Simulation summary

Cu (No. 225), Mn_Cu-H_i pair, 108-site supercell, pair separation 3.13 Å, 3 common host neighbors, H coordinated by 6 Cu by r²SCAN (remark: not checked against measurements) => binding energy (positive for attraction) -0.030 eV
V/1T-SnS₂ monolayer with one upper-face S monovacancy (one V atom, no substrate) by r²SCAN+rVV10 (remark: this method missed its lab check) => E_bind at the most favourable binding site, free-atom reference, positive when bound 6.44 eV, transition-state energy for penetration relative to the free atom -3.73 eV, energy at the most stable site relative to bulk V -1.53 eV, energy relative to bulk V at the transition state for passing through 1.19 eV, energy at the most stable site relative to an adatom on the pristine sheet -1.93 eV, energy relative to an adatom on the pristine sheet at the transition state for passing through 0.78 eV
one Al atom on free-standing graphene with a divacancy whose 4 rim atoms are each terminated by one H by HSE06+rVV10 on r²SCAN+rVV10 geometries (remark: the same calculation in r2SCAN+rVV10 missed its lab check) => E_bind at the most favourable binding site, free-atom reference, positive when bound 1.41 eV, transition-state energy for penetration relative to the free atom 0.37 eV, energy at the most stable site relative to an adatom on the pristine sheet -0.27 eV, energy relative to an adatom on the pristine sheet at the transition state for passing through 1.50 eV
one K atom on free-standing monolayer 1H-MoS2 with a vacancy of one Mo and three of its S neighbours (cut from the upper face) by r²SCAN+rVV10 (remark: this method missed its lab check) => E_bind at the most favourable binding site, free-atom reference, positive when bound 3.02 eV, transition-state energy for penetration relative to the free atom 0.49 eV, energy at the most stable site relative to bulk K -2.10 eV, energy relative to bulk K at the transition state for passing through 1.41 eV, energy at the most stable site relative to an adatom on the pristine sheet -1.08 eV, energy relative to an adatom on the pristine sheet at the transition state for passing through 2.43 eV
Al (Fm-3m), Mo-N pair (Mo on Al's site and interstitial N), 108-site supercell, 3.50 Å apart, sharing 2 host neighbours, N beside 4 Al by r²SCAN (remark: not checked against measurements; the interaction reaches far, so further shells and periodic images may matter; may not be converged with the k-mesh) => binding energy (positive for attraction) -0.124 eV
one Au atom on free-standing monolayer 1H-WSe2 with two neighbouring empty Se columns by RPBE on r²SCAN+rVV10 geometries (remark: the same calculation in r2SCAN+rVV10 missed its lab check) => E_bind at the most favourable binding site, free-atom reference, positive when bound 2.02 eV, transition-state energy for penetration relative to the free atom -0.41 eV, energy at the most stable site relative to an adatom on the pristine sheet -1.77 eV, energy relative to an adatom on the pristine sheet at the transition state for passing through -0.16 eV
one W atom on free-standing pristine monolayer 1H-NbS2 by r²SCAN+rVV10 on rev-vdW-DF2 geometries (remark: this method missed its lab check; noisy, as this method makes the sheet falsely magnetic) => E_bind at the most favourable binding site, free-atom reference, positive when bound 6.37 eV, transition-state energy for penetration relative to the free atom -3.75 eV
single Ta atom on defective monolayer h-BN (free-standing, single B vacancy) by rev-vdW-DF2 on r²SCAN+rVV10 geometries (remark: the same calculation in r2SCAN+rVV10 missed its lab check) => E_bind at the most favourable binding site, free-atom reference, positive when bound 11.76 eV, transition-state energy for penetration relative to the free atom -10.60 eV, energy at the most stable site relative to an adatom on the pristine sheet -11.09 eV, energy relative to an adatom on the pristine sheet at the transition state for passing through -9.94 eV
one Rh atom on free-standing monolayer 1T-PtS2 with two S vacancies, one in each face and as close as they can be by r²SCAN+rVV10 (remark: this method missed its lab check; the empty opening is metastable) => E_bind at the most favourable binding site, free-atom reference, positive when bound 4.87 eV, transition-state energy for penetration relative to the free atom -2.98 eV, energy at the most stable site relative to bulk Rh 0.92 eV, energy relative to bulk Rh at the transition state for passing through 2.81 eV, energy at the most stable site relative to an adatom on the pristine sheet -1.87 eV, energy relative to an adatom on the pristine sheet at the transition state for passing through 0.03 eV
one Rh atom on free-standing monolayer 1H-MoS2 with a vacancy of one Mo and all its six S neighbours by r²SCAN+rVV10 (remark: this method missed its lab check; includes a lasting relaxation of the sheet; the empty opening is metastable) => E_bind at the most favourable binding site, free-atom reference, positive when bound 7.21 eV, energy at the most stable site relative to bulk Rh -1.42 eV, energy at the most stable site relative to an adatom on the pristine sheet -4.22 eV
V (single atom) / free-standing pristine 1L 1T-ZrS₂ by HSE06+rVV10 on r²SCAN+rVV10 geometries (remark: the same calculation in r2SCAN+rVV10 missed its lab check; may not be converged) => E_bind at the most favourable binding site, free-atom reference, positive when bound 3.38 eV, transition-state energy for penetration relative to the free atom -0.71 eV
single Mo atom on suspended single-layer 1T-TiS₂ with one V_S in the top face by RPBE on r²SCAN+rVV10 geometries (remark: the same calculation in r2SCAN+rVV10 missed its lab check) => E_bind at the most favourable binding site, free-atom reference, positive when bound 3.95 eV, transition-state energy for penetration relative to the free atom -2.36 eV, energy at the most stable site relative to an adatom on the pristine sheet 0.03 eV, energy relative to an adatom on the pristine sheet at the transition state for passing through 1.62 eV